DFT results

1. chromium diantimonide (space group Pnn2), -3.6% uniaxial strain along [010], other dimensions held: DFT-PBE average DOS within approximately ±0.4 eV of the Fermi level 0.287 states/eV per atom, largest local magnetic moment (spin contribution) 2.997 μ_B [experiment: unstrained CrSb2 (marcasite/loellingite type, Pnnm): ordered moment = 1.94 μB (for Cr, 4 K, neutron diffraction)]
2. FeGa4 (space group Im-3m): DFT (LDA) (remark: doubtful) average DOS within approximately ±0.4 eV of the Fermi level 0.717 states/eV per atom, maximum zone-centre phonon frequency ω_max of the modelled cell 352.4 cm⁻¹
3. Ir5Ni3Ge4 (space group Pmm2): AM05 average DOS within approximately ±0.4 eV of the Fermi level 0.583 states/eV per atom
4. La5Sn3 (space group P63/mcm), on the lattice of La5Pb3: SCAN average DOS within approximately ±0.4 eV of the Fermi level 0.934 states/eV per atom
5. HfZr2NbO8 (space group P-4m2), +3% uniaxial strain along [100]: DFT-PBEsol (remark: doubtful) average DOS within approximately ±0.4 eV of the Fermi level 0.253 states/eV per atom
6. InAl5N5Sb (space group P3m1), -1% biaxial strain in the (0001) plane: PBE+D3(BJ) average DOS within approximately ±0.4 eV of the Fermi level 0.135 states/eV per atom
7. In6PAs3Sb2 (space group P3m1), -2.4% biaxial strain in the (0001) plane: DFT-PBEsol average DOS within approximately ±0.4 eV of the Fermi level 0.458 states/eV per atom
8. WGeSi (space group Cm), -1.5% uniaxial strain along [010]: DFT-PBEsol average DOS within approximately ±0.4 eV of the Fermi level 0.204 states/eV per atom, E_strain 3.512 meV/atom, uniaxial stress σ (positive in tension) -5.192 GPa
9. In3Na5O4 (space group Pmm2), +1% uniaxial strain along [010]: DFT-PBE (remark: doubtful) average DOS within approximately ±0.4 eV of the Fermi level 0.129 states/eV per atom
10. platinum disulfide (space group Pa-3): DFT-PBE average DOS within approximately ±0.4 eV of the Fermi level 0.643 states/eV per atom
11. copper (space group P4132): DFT-PBEsol average DOS within approximately ±0.4 eV of the Fermi level 0.338 states/eV per atom
12. lautite (CuAsS): revTPSS average DOS within approximately ±0.4 eV of the Fermi level 0.093 states/eV per atom
13. tungsten triselenide (space group P-421m): PBE+D3(BJ) average DOS within approximately ±0.4 eV of the Fermi level 0.607 states/eV per atom, E − E(P4/ncc) 312.5 meV/atom
14. Ti2Al3C4 (space group P63/mmc): DFT-r2SCAN average DOS within approximately ±0.4 eV of the Fermi level 0.154 states/eV per atom
15. face-centered cubic platinum: WC+SOC (remark: doubtful) average DOS within approximately ±0.4 eV of the Fermi level 1.431 states/eV per atom
16. Zr2Ti4NbN7 (space group R-3m), +1% biaxial strain in the (0001) plane: DFT (LDA) average DOS within approximately ±0.4 eV of the Fermi level 0.406 states/eV per atom
17. Ti2TaVO8 (space group Pmm2), +4.5% shear strain between [100] and [001]: rSCAN average DOS within approximately ±0.4 eV of the Fermi level 0.205 states/eV per atom, spin polarisation in the vicinity of the Fermi level 69.30 %, largest local magnetic moment (spin contribution) 1.455 μ_B
18. Co3NiSi8 (space group Pmmm): DFT-PBE average DOS within approximately ±0.4 eV of the Fermi level 0.277 states/eV per atom
19. V2NbMoO8 (space group Cmmm): MS2 average DOS within approximately ±0.4 eV of the Fermi level 0.275 states/eV per atom, spin polarisation in the vicinity of the Fermi level 62.31 %, largest local magnetic moment (spin contribution) 1.517 μ_B
20. ZrTi3Nb2N6 (space group P4/mmm): TPSS average DOS within approximately ±0.4 eV of the Fermi level 0.433 states/eV per atom
21. ZrMo2N3 (space group P6322), +2.4% biaxial strain in the (11-20) plane, other dimensions held: DFT-r2SCAN average DOS within approximately ±0.4 eV of the Fermi level 0.403 states/eV per atom
22. Co2Ni3Si10 (space group I4/mmm), -4.5% biaxial strain in the (001) plane: DFT-PBE average DOS within approximately ±0.4 eV of the Fermi level 0.217 states/eV per atom
23. TaMo3As4 (space group Cmc21), +2.25% shear strain between [001] and [010]: vdW-DF-cx average DOS within approximately ±0.4 eV of the Fermi level 0.591 states/eV per atom
24. W2Mo2Se3Te5 (space group Pm), +1% uniaxial strain along [010]: PBE+D3(BJ) average DOS within approximately ±0.4 eV of the Fermi level 0.334 states/eV per atom, E_strain 0.559 meV/atom, uniaxial stress σ (positive in tension) 0.978 GPa
25. W2Co2CS (space group Pmn21), +1% uniaxial strain along [010]: PW91 average DOS within approximately ±0.4 eV of the Fermi level 0.617 states/eV per atom
26. Ta6CAsN4 (space group Pm), +3% uniaxial strain along [100]: DFT-r2SCAN average DOS within approximately ±0.4 eV of the Fermi level 0.194 states/eV per atom
27. HfZrNb2O8 (space group Pmm2), +0.5% biaxial strain in the (001) plane: PW91 (remark: doubtful: the average over energy may be far from the value at the Fermi level itself, and can even change the other way) average DOS within approximately ±0.4 eV of the Fermi level 0.498 states/eV per atom
28. NbMo3Se8 (space group Pmm2), -0.75% biaxial strain in the (001) plane: PBE+D3(BJ) (remark: doubtful) average DOS within approximately ±0.4 eV of the Fermi level 0.277 states/eV per atom
29. GeInSb3Te7 (space group P3m1): DFT-PBEsol average DOS within approximately ±0.4 eV of the Fermi level 0.195 states/eV per atom
30. Al4Ta3C6 (space group R-3m): TPSS average DOS within approximately ±0.4 eV of the Fermi level 0.213 states/eV per atom
31. Mo2Ga5 (space group P4/mbm), +3.6% shear strain between [100] and [001]: DFT-PBEsol average DOS within approximately ±0.4 eV of the Fermi level 0.469 states/eV per atom, E_strain 2.682 meV/atom, shearing stress (τ) 1.649 GPa
32. MgZn2-type ZrRe2: DFT-r2SCAN average DOS within approximately ±0.4 eV of the Fermi level 0.854 states/eV per atom